Computed values

* ScTiPd6 [P4/mmm], +2% biaxial strain in the (001) plane: DFT-r2SCAN (remark: doubtful) near-Fermi-level density of states (DOS, window half-width ≈ 0.2 eV) 0.423 states/eV per atom
* LaIrSbO$_{6}$ [P312, #149]: DFT-PBEsol near-Fermi-level density of states (DOS, window half-width ≈ 0.2 eV) 0.547 states/eV per atom, spin polarization near the Fermi level -76.77 %, max. atomic spin moment m$_{s}$ 0.619 μB